Calculated properties

melt-quenched amorphous As–Se (42 at.% As and 58 at.% Se)
functional: r2SCAN+rVV10
remark: a learned potential made the glass
density: 4.447 g/cm³
Young's modulus: 15.4 GPa
mean coordination: 2.42
mean bond length: 2.430 Å
formation energy: -0.0396 eV/atom

melt-quenched amorphous GaInTe (atomic ratio Ga:In:Te = 30:10:60)
functional: r2SCAN+rVV10
remark: a learned potential made the glass
density: 5.443 g/cm³
Young's modulus: 29.5 GPa
mean coordination: 3.24
mean bond length: 2.721 Å
formation energy: -0.303 eV/atom